the gas-phase dissociative ionization e⁻ + ScH(tBu)2 → Sc(tBu)2 + H⁺ + 2 e⁻ was studied in B2GP-PLYP-D3(BJ)//ωB97X-D3(BJ) (remark: not checked against measurements), where its thermochemical threshold energy at 0 K equals 16.77 eV. Ni replacing Sc in cubic scandium oxide (on the 8a site with 6 O neighbours at a mean 2.12 Å, with the pure elements as reservoirs) was studied in rev-vdW-DF2 with HSE06 band edges (remark: not checked against measurements), where its formation energy with Fermi level in mid gap equals 7.42 eV and its most stable charge with Fermi level in mid gap equals -1 e. An Al interstitial defect in 2H-molybdenum ditelluride in P6_3/mmc was studied in DD-RSH-CAM (remark: a lower state may be missing; may be too deep; this method missed its lab check), where its transition level above valence band (0/-1) equals 0.42 eV and its transition level below conduction band (0/-1) equals 0.72 eV. A pair made of Na replacing Zn and Cu replacing Zn in wurtzite zinc oxide in P6_3mc (in its lowest form at each charge) was studied in DFT-HSE06 (remark: not checked against measurements), where its transition level above valence band (0/-1) equals 0.70 eV, its pressure coefficient of the transition level's height above the valence band (0/-1) equals 0 meV/GPa and its pressure coefficient of the transition level's depth below the conduction band (0/-1) equals 16 meV/GPa.